DFT results

| crystal | space group | case | functional | remark | equilibrium activation energy Q for diffusion via Rh vacancies in the Rh-rich limit, measured from its lowest-energy site [eV] | equilibrium E_a for Al-vacancy-assisted diffusion from the ground-state site, Rh-rich [eV] | equilibrium E_a for Rh-vacancy-assisted diffusion from the ground-state site, Al-rich [eV] | equilibrium activation energy Q for diffusion via Al vacancies in the Al-rich limit, measured from its lowest-energy site [eV] |
|---|---|---|---|---|---|---|---|---|
| RhAl | Pm-3m | Na impurity, chemical potentials bounded by the elemental phases or spontaneous vacancy formation, competing compounds not considered | optB86b-vdW on r2SCAN geometries | the same calculation in r2SCAN missed its lab check; this route is in doubt | 8.29 | 2.12 | 3.20 | 3.95 |